First-principles data

HSE06+D3(BJ) predicts that C4H12F4O2Se2Sn2 in P-1, no. 2 has a calculated VBM–CBM gap of 4.7 eV.

HSEsol predicts that Pb2BiSbTe5 in P1, no. 1 has a calculated VBM–CBM gap of 0.9 eV.

DFT (r2SCAN) predicts that CoCu3Al3 in R3m has a calculated VBM–CBM gap of 0.0 eV.

DFT (PBEsol) gives Ag6SbPTe6 in R3m, no. 160 (remark: doubtful: the gap is so narrow that the bands may be crossed or inverted) a calculated VBM–CBM gap of 0.1 eV.

r²SCAN+D3(BJ) predicts that chlorine (Cl) in Cmce, no. 64 (+2.25% [100] uniaxial strain) has a calculated VBM–CBM gap of 2.6 eV.

r²SCAN+rVV10 gives Pb2SnS3 in Amm2 (-1% uniaxial strain along [001]) a calculated VBM–CBM gap of 1.0 eV.

PBEsol+DMFT predicts that Fe13Ge3 in Pm-3m, no. 221 (under biaxial strain of -0.75% in the (001) plane) has a calculated VBM–CBM gap of 0.0 eV.

HISS gives PuSn2 in Cmmm a calculated VBM–CBM gap of 0.0 eV.

LAK predicts that Ga3PAs2 in I-4m2, no. 119 has a calculated VBM–CBM gap of 1.5 eV.

DFT (PBEsol) predicts that LaScNb2Si2 in Ima2 (remark: doubtful: it relaxed to a cell whose proportions differ from the given one's by over 8%) has a calculated VBM–CBM gap of 0.0 eV.

CAM-B3LYP gives Cd3Mg3S2Se4 in P3m1, no. 156 (-1% [11-20] uniaxial strain) a calculated VBM–CBM gap of 4.8 eV.

SG4 predicts that Ga2Se3 in P61 (-0.5% biaxial strain in the (10-10) plane) has a calculated VBM–CBM gap of 1.0 eV. In the lab, unstrained Ga2Se3 (β, Cc) shows a band gap of 1.98 eV (300 K, indirect, optical absorption).

hybrid DFT (HSE06) predicts that AlS in I4/mmm has a calculated VBM–CBM gap of 1.2 eV.

DFT (r2SCAN) predicts that BaCu2O2 in I4_1/amd, no. 141 (+1% [100] uniaxial strain) has a calculated VBM–CBM gap of 1.6 eV.

hybrid DFT (HSE06) predicts that Fe3GaZn2 in P4/mmm, no. 123 has a calculated VBM–CBM gap of 0.0 eV.

SCAN+rVV10 gives Ag5Au2 in C2/m, no. 12 (under biaxial strain of -1% in the (100) plane) a calculated VBM–CBM gap of 0.0 eV.

hybrid DFT (HSE06) gives Cd2LuSbO6 in C2/m, no. 12 a calculated VBM–CBM gap of 3.2 eV.

WC predicts that Hf4RuRh in P4/mmm, no. 123 has a calculated VBM–CBM gap of 0.0 eV.

DFT (r2SCAN) predicts that Sr3Ag4Si2 in C2/m, no. 12 has a calculated VBM–CBM gap of 0.0 eV.

DFT-LDA predicts that LaScAl2O6 in P-3m1, no. 164 has a calculated VBM–CBM gap of 3.5 eV.

DFT-LDA predicts that Sb8S9 in R-3m (-2.4% uniaxial strain along [1-100]) has a calculated VBM–CBM gap of 0.0 eV.

hybrid DFT (HSE06) gives InGaAlSb3 in P1, no. 1 (P1-ordered) a calculated VBM–CBM gap of 0.0 eV.

hybrid DFT (HSE06) predicts that Cs2MgH4 in I4/mmm has a calculated VBM–CBM gap of 4.0 eV.

PBE0 predicts that Ba2AlSnP in P21/m has a calculated VBM–CBM gap of 1.2 eV.

r²SCAN+D3(BJ) gives Zr3SSe3Te2 in P3m1, no. 156 (under biaxial strain of -2.4% in the (0001) plane) a calculated VBM–CBM gap of 0.0 eV.

PBE0 gives cesium hexachloroantimonate(V) (CsSbCl6) in R-3m, no. 166 a calculated VBM–CBM gap of 3.9 eV.

HSE06+D3 gives C5H6N2O5 in P-1, no. 2 a calculated VBM–CBM gap of 3.7 eV.

HSE03 predicts that HfTa2VS8 in P2/m has a calculated VBM–CBM gap of 0.0 eV.

r²SCAN+D3(BJ) gives ordered Al0.25In0.5Ga0.25P0.75Sb0.25 in Pm, no. 6 a calculated VBM–CBM gap of 0.8 eV.

GW (G0W0@PBE) predicts that CsSrH3 in Pm-3m, no. 221 (uniaxial [001] strain of +2%, laterally clamped) has a calculated VBM–CBM gap of 4.9 eV.

PBEsol+DMFT gives CrPt2In in P4/mmm, no. 123 (under biaxial strain of +2.4% in the (001) plane, other dimensions fixed) a calculated VBM–CBM gap of 0.0 eV.

hybrid DFT (HSE06) predicts that ordered Sr0.5Ca0.5Pt2Sb2 in P4mm, no. 99 has a calculated VBM–CBM gap of 0.0 eV.